Computed values

When a Cl atom (bonded to Ga, and to Rh of the surface; one of 2 alike) of intact adsorbed GaCl3 on bare Rh(111) surface (coverage 1.01 per nm²) is calculated with r²SCAN+rVV10 (remark: at best metastable, as a reacted form is lower), the d(Cl–Ga) is 2.36 angstrom, the interatomic distance of the Cl-Rh bond (adsorbate to substrate) is 2.40 angstrom and the height z (z = 0 at the top heavy atom of the adsorbate-free surface) is 2.5 angstrom.
We ran PBEsol at r²SCAN's lattice on the Cl_O defect in β-Ga₂O₃ (charge +1, at a 3-fold site of O, Cs symmetry) and found that its length of the shortest Cl–Ga bond at the defect center is 2.287 angstrom.